DFT results

| Formula | Space group | Method | Remark | Volume per atom [Å³/atom] |
|---|---|---|---|---|
| ordered RbNa0.5Li0.5CuAs | Pm | PET-MAD-S 1.6 (machine-learned potential) | - | 26.5 |
| Sr2Ba4N3H3 | C2/m | PBEsol | - | 20.8 |
| Cu2CaO2 | I41/amd | MACE-MPA-0 (machine-learned potential) | - | 13.6 |
| HfPtSi2 | Pmn21 | PBEsol | - | 15.2 |
| ordered Zr0.5Ti0.5O2 | Pmn21 | HSE06 | - | 12.9 |
| calcium hydride fluoride | F-43m | r2SCAN | - | 13.4 |
| Ga5As3Se3 | Pmm2 | r2SCAN | - | 24.1 |
| MoSi2-type Pd2Hf | - | r2SCAN | - | 16.8 |
| Cr9W4 | R-3m | r2SCAN+rVV10 | - | 12.8 |
| ordered In0.5Ga1.5NSb | R3m | PET-MAD-S 1.6 (machine-learned potential) | - | 20.5 |
| MnTe4 | P4/mcc | r2SCAN | not the ground state; doubtful: it relaxed to a cell whose proportions differ from the given one's by over 8% | 30.8 |
| Nb2Ta2Hf | R-3m | WC | - | 18.3 |